[r2SCAN meta-GGA] FeCo2Pd [Pmmm]: DOS near E_F (about ±0.2 eV) = 0.855 states/eV per atom, average v_F = 3.209 10⁵ m/s, spin polarisation in the vicinity of the Fermi level = -68.16 %, largest local magnetic moment (spin contribution) = 2.867 μB
[r2SCAN meta-GGA] Ti2TaRh6Pt3 [#25], on the lattice of Ti2TaCo6Pt3: DOS near E_F (about ±0.4 eV) = 0.454 states/eV per atom
[GGA-PBEsol] InScO3 [#156], -2.4% biaxial strain in the (11-20) plane: volume = 11.4 Å³/atom
[GGA-PBE] Y2PTe2O [#164]: DOS near E_F (about ±0.2 eV) = 0.574 states/eV per atom
[PET-OMAD-S (machine-learned potential)] La2RuAlO6 [#123], at 12 GPa: volume = 10.9 Å³/atom
[MACE-MPA-0 (machine-learned potential)] ordered Hf0.5Zr0.5C [#123]: volume = 12.9 Å³/atom
[GGA-PBEsol] Ca2ZnN2 [#139], +2.4% biaxial strain in the (001) plane, other dimensions held: m_h* (harmonic average over directions) = 0.776 m0, E_strain = 9.723 meV per atom, average of the two in-plane principal stresses (tension taken as positive) = 4.027 GPa
[PBE+D3(BJ)] Mo4S5Se3 [Pm], -2.4% biaxial strain in the (001) plane, other dimensions held: ⟨d_NN⟩ = 2.414 angstrom, shortest S–X distance (X in the first shell) = 2.379 angstrom, longest S–X distance (X = first-shell neighbor) = 2.390 angstrom